Computed values

Calculations on P on C's site with added H near the interface of SiO2 on 4H-SiC(11-20) (2.1 Å into the 4H-SiC from interface 1) with HSE06 hybrid DFT (remark: one site in one model; one charge is only metastable; this method missed its lab check) yield a defect level (0/-1) above EV of 4H-SiC of 4.06 eV and a defect level (0/-2) above EV of 4H-SiC of 3.45 eV.
With PBE0-D3(BJ)/SMD//B3LYP-D4, we obtain for the silicon nitride wet-etch step in which aqueous F⁻ with NH4⁺ breaks the Si-N bond of the model cluster Si(OH)F2-NHSiH3 (3 more waters included explicitly, 1 mol dm⁻³ etchant with its components already associated, proceeds associatively) (remark: this method missed its lab check; ωB97M-V's Si-N barriers are far below those from measured etch rates) a free energy of activation ΔG_act (25 °C, max. rise from reactants or any prior minimum) of 39.0 kJ/mol and a log₁₀(k_TST/s⁻¹) per bond (25 °C, [preassociated etchant] = 1 M) of 6.0.